DFT results

formula & space group & functional & result \\
\hline
La2MoO6 & I-42m, no. 121 & r²SCAN & m* of holes parallel to the (001) plane 1.7 m0 \\
VCrB & Cmcm, no. 63 & r²SCAN & absolute value of the nuclear quadrupole coupling constant of chromium 4.48 MHz; Cr NQR frequency ν_NQR (highest line) 2.32 MHz; B-site V_zz 0.09 ×10²¹ V/m²; B-site field-gradient asymmetry parameter 0.45; absolute value of the nuclear quadrupole coupling constant of boron 0.084 MHz; B NQR frequency ν_NQR (highest line) 0.044 MHz \\
Zr2Al3Si2 & C2/m, no. 12 & r²SCAN & mean atoms-in-molecules (AIM) charge on Zr 1.25 e; mean atoms-in-molecules (AIM) charge on Al 0.51 e; mean atoms-in-molecules (AIM) charge on Si -2.02 e \\
Rh5Si3 & Pbam, no. 55 & r²SCAN & interband ε_2 at 3 eV 14; interband ε_2 at 5 eV 8.3 \\
Ge2PoO6 & P-31m & r²SCAN & m_e* (∥ ab) 0.79 m0; electron effective mass along the c axis 0.67 m0 \\
FeIrZn & Cmcm, no. 63 & r²SCAN & magnitude of the Fe spin magnetic moment with spin-orbit coupling 3.09 μ_B \\
La2FeRhSi2 & P-4m2, no. 115 & r²SCAN & intraband plasma frequency 1.74 eV; √⟨v_F²⟩ 1.89 ×10⁵ m/s; product of electrical resistivity ρ and carrier mean free path λ 34.3 ×10⁻¹⁶ Ω m²; smallest intraband plasma frequency 1.69 eV; largest principal plasma frequency 1.84 eV; product of bulk resistivity and mean free path (ρ_0λ) along the optimal axis 33.3 ×10⁻¹⁶ Ω m² \\
HfZr2Rh2CuAl3 & Amm2, no. 38 & r²SCAN & Cu–Al nearest-neighbor distance 2.49 Å; Rh–Al nearest-neighbor distance 2.71 Å; Hf–Rh nearest-neighbor distance 2.75 Å; Zr–Rh nearest-neighbor distance 2.77 Å \\
BaLaO2I & P21/m & HSE06 & calculated energy band gap 4.85 eV \\
Li3GaGeO5 & Pna21, no. 33 & HSE06 & calculated energy band gap 5.29 eV \\
SrFeIrO5 & P-1, no. 2 & r²SCAN+U & B_0 92 GPa \\
Ba2Pt6SnSb & C2/m, no. 12 & r²SCAN & unscreened free-electron (Drude) plasma energy 3.20 eV; minimum unscreened ħω_p over polarizations 2.43 eV; lowest plasmon frequency 10.97 eV; plasmonic quality factor −ε_1/ε_2 at 633 nm 0.03; α_s (opaque sample) 44 %; luminous transmittance of a 10 nm thick film 25 % \\